With r2SCAN-L, we obtain for Au2CuIn (P4/mmm) (remark: doubtful: it includes the strain energy of another functional's geometry) a total energy with respect to the Pmmn structure of 26.30 meV/atom.